Computed values

At the r2SCAN meta-GGA level, silicon dangling bond with two Si neighbors and one O neighbor, near the interface between Si(001) and SiO2 (1.3 Å from interface 1 on the Si side) (remark: one site in one model; the same calculation in HSE06 failed its lab check) shows an effective correlation energy U (charge 0) of 0.97 eV. At the HISS level, N on O's site in amorphous InGaZnO4 (at an O site originally bonded to Ga at 1.92 Å, Zn at 1.94 Å, Zn at 1.99 Å, Zn at 2.06 Å) (remark: a learned potential made the glass; not checked against measurements, and a related check on crystals missed; a single hole may be bound too weakly; one site in one model) shows an effective correlation energy U of -0.47 eV. At the HSE06 hybrid DFT level, an O vacancy near the interface of amorphous ZrO2 on amorphous Al2O3 (0.5 Å into the amorphous Al2O3 from interface 2, at a site bonded to 2 Al + 1 Zr) (remark: one site in one model; a nearby site is lower; a lower state of another sort isn't counted; a lower structure may be missing; this method missed its lab check) shows an effective correlation energy U (charge +1) of 0.17 eV. According to HISS, a trivalent silicon defect bonded to three Si atoms near the interface of ZrO2/SiO2 on Si(001) (d = 0.7 Å into Si, interface 4: lower Si(001)/SiO2) (remark: one site in one model; the same calculation in HSE06 failed its lab check) has an effective correlation energy U (charge 0) of 1.10 eV. According to r2SCAN meta-GGA, substitutional N on the O site in amorphous In-Ga-O (In:Ga = 1:2) (at an O site originally bonded to Ga at 1.79 Å, Ga at 1.83 Å) (remark: a learned potential made the glass; not checked against measurements, and a related check on crystals missed; a single hole may be bound too weakly; one site in one model) has an effective correlation energy U of 0.18 eV. According to HSE06 hybrid DFT, oxygen interstitial (O_i) in amorphous Ga-Zn oxide with Ga:Zn = 1:2 (peroxide site, bond lengths at q = 0: O(1)–Ga 1.89 Å, O(1)–Zn 1.98 Å, O(2)–Zn 1.96 and 1.98 Å) (remark: a learned potential made the glass; not checked against measurements, and a related check on crystals missed; a single hole may be bound too weakly; one site in one model) has an effective correlation energy U of -0.30 eV. At the DD-PBE0 level, substitutional N on the O site in amorphous Ga-Zn-O (Ga:Zn = 5:1) (at an O site with original Ga–O bond lengths of 1.84, 1.92 and 1.96 Å) (remark: a learned potential made the glass; not checked against measurements, and a related check on crystals missed; a single hole may be bound too weakly; one site in one model) shows an effective correlation energy U of 0.70 eV. According to TASK, an O vacancy near the SiO2/Si0.5Ge0.5(001) interface, with Si0.5Ge0.5 strained to Si (0.7 Å from interface 2 in a-SiO2, coordinated by 2 Si) (remark: one site in one model; includes a wider rearrangement of the stack; the carrier is trapped on other atoms nearby; the same calculation in HSE06 missed its lab check) has an effective correlation energy U (charge 0) of 5.01 eV. According to HSE06 (relaxed in HSE06), O interstitial in amorphous In2O3 (peroxide configuration when the defect charge is 0, one O coordinated to In at 2.16 and 2.22 Å, the other to In at 2.11, 2.33 and 2.53 Å) (remark: a learned potential made the glass; not checked against measurements, and a related check on crystals missed; one site in one model) has an effective correlation energy U of -0.72 eV. At the HISS level, interstitial O in amorphous In-Ga oxide (In:Ga = 1:5) (at a site where it rests at charge 0 as a peroxide ion, with O bonded to Ga at 1.94 Å, Ga at 1.95 Å, and O bonded to Ga at 1.94 Å) (remark: a learned potential made the glass; not checked against measurements, and a related check on crystals missed; a single hole may be bound too weakly; one site in one model; includes a lasting rearrangement of the glass) shows an effective correlation energy U of -1.11 eV. According to TASK, a Ga vacancy near the interface of Al2O3 on GaN(0001) (d = 1.6 Å from interface 2 into GaN, (000-1) N-face of GaN abutting Al2O3, NN: 4 N) (remark: one site in one model; not converged with the cell's size; the same calculation in HSE06 missed its lab check) has an effective correlation energy U (charge -2) of 0.65 eV. At the r2SCAN meta-GGA level, an O vacancy near the interface of nitrided SiO2 on the polar faces of 4H-SiC (4.3 Å into the amorphous SiO2 from interface 2, the C face, (000-1), of 4H-SiC against nitrided SiO2, at a site bonded to 2 Si) (remark: one site in one model; not converged with the cell's size; the same calculation in HSE06 missed its lab check) shows an effective correlation energy U (charge +1) of -1.41 eV. At the HSE06 hybrid DFT level, O vacancy near the amorphous HfO2/amorphous In3GaZn2O8 interface (a-In3GaZn2O8 side, 5.5 Å from interface 2, local coordination 1 Ga + 1 In + 1 Zn) (remark: one site in one model; a nearby site is lower; a lower state of another sort isn't counted; not converged with the cell's size; a lower structure may be missing; this method missed its lab check) shows an effective correlation energy U (charge +1) of -0.57 eV. At the HSE06 hybrid DFT level, a regular As-As bond near the interface of Al2O3 on As-terminated In0.5Ga0.5As(001) (1.2 Å into the In0.5Ga0.5As from interface 1, the upper As-terminated (001) face of In0.5Ga0.5As against Al2O3, at a site bonded to 1 As + 1 Ga + 1 In) (remark: one site in one model; this method missed its lab check) shows an effective correlation energy U (charge +1) of 0.02 eV. According to HSE06 (relaxed in HSE06), oxygen interstitial (O_i) in amorphous In-Ga oxide with In:Ga = 2:1 (site with a peroxide configuration at q = 0, O–Ga and O–In bonds of 1.90 and 2.28 Å on one O and 1.89 and 2.48 Å on the other, respectively) (remark: a learned potential made the glass; not checked against measurements, and a related check on crystals missed; one site in one model; a lower form of another sort isn't counted; the glass itself moved as HSE06 relaxed it) has an effective correlation energy U of -0.82 eV. At the DD-PBE0 level, the O-site N dopant in amorphous InGaZnO (In/Ga/Zn = 1/1/4) (at an O position whose bonds measured 1.85 and 1.85 Å to Ga and 1.92 Å to Zn before the defect was introduced) (remark: a learned potential made the glass; not checked against measurements, and a related check on crystals missed; a single hole may be bound too weakly; one site in one model) shows an effective correlation energy U of 0.25 eV.